- monoclinic Sn₂PdNiS₆ (Cm), constrained to the PdPtSn₂S₆ lattice: optB88-vdW hole mass (harmonic mean over directions) 2.254 m_e
- monoclinic BiScO₃ (Cc), uniaxial strain ε = +1.5% along [001]: DFT-PBEsol (remark: doubtful) hole mass (harmonic mean over directions) 1.905 m_e
- monoclinic As₂SSe₂ (C2/m), 0.5 GPa: r2SCAN+D3(BJ) hole mass (harmonic mean over directions) 0.439 m_e
- cubic GeHfO₃ (Pm-3m), 3 GPa: TASK (remark: doubtful) hole mass (harmonic mean over directions) 1.567 m_e
- monoclinic Zn₄AtI₇ (Cm): hybrid DFT (HSE06) (remark: doubtful) hole mass (harmonic mean over directions) 0.705 m_e
- trigonal SnPb₂SSe₂ (P-3m1): mBEEF (remark: doubtful) hole mass (harmonic mean over directions) 0.108 m_e
- monoclinic C₁₀H₁₂N₂ (P2₁/c), 0.5 GPa: rVV10 hole mass (harmonic mean over directions) 1.996 m_e
- tetragonal BaLi₂AsP (I4mm): SCAN+rVV10 hole mass (harmonic mean over directions) 0.467 m_e
- orthorhombic TeO₂ (Ima2), +1.5% shear deformation between [001] and [100]: DFT-PBEsol hole mass (harmonic mean over directions) 1.299 m_e, energy relative to the unstrained cell 0.148 meV/atom, shear stress 0.206 GPa
- InNiF3 (Pm-3m): DFT (r2SCAN) hole mass (harmonic mean over directions) 1.456 m_e, largest spin moment on one atom 1.732 μB
- tetragonal SnBa₄F₁₀ (I4/m): hybrid DFT (HSE06) (remark: doubtful) hole mass (harmonic mean over directions) 5.678 m_e
- C2I4O2Pt2 (C2/c), +1.6% biaxial strain in the (010) plane, other dimensions held: rev-vdW-DF2 (remark: doubtful) hole mass (harmonic mean over directions) 1.999 m_e